DFT results

(101) surface of α-cristobalite SiO2 with a single-silanol density of 4.9 nm⁻², C atom (in C3H7Cl3MoO; bonded to H, O and 2 C) of the adsorbed product of the step O-MoCl4* + iPrOH → O-MoCl3(OiPr)* + HCl (earlier: MoCl5 binds at O-H and loses Cl as HCl), θ = 0.61 nm⁻²
functional: HSE06 ΔSCF on r²SCAN+rVV10 geometries
remark: not checked against measurements; the product may have lower forms
core-level C 1s binding-energy shift (relative to C bonded to H, O and 2 C in gaseous iPrOH): 0.15 eV